Formula; Method; Remark; Thermochemical threshold Eth(0 K) [eV]
gas-phase ion-pair formation e⁻ + AlMe(iBu) → AlMe⁺ + iBu⁻ + e⁻; CCSD(T)//ωB97X-D3(BJ); not checked against measurements; 9.42
gas-phase dissociative ionization e⁻ + Hf(NMe2)(OH)2 → Hf(NMe2)(OH)⁺ + OH + 2 e⁻; PBE0-D3(BJ)//ωB97X-D3(BJ); not checked against measurements; 11.39